compound & symmetry & system & theory & remark & shortest Ru-Ru distance (among the unstrained crystal's neighbours, at the highest stress) [Å] & longest Ru-Ru distance (among the unstrained crystal's neighbours, at the highest stress) [Å] \\
\hline
ruthenium & P63/mmc & relaxed [0001] tensile loading at a fixed hydrostatic pressure of 4 GPa, with the pressurized crystal as the stress and strain reference & r2SCAN meta-GGA & past the first instability in r2SCAN & 2.62 & 2.92 \\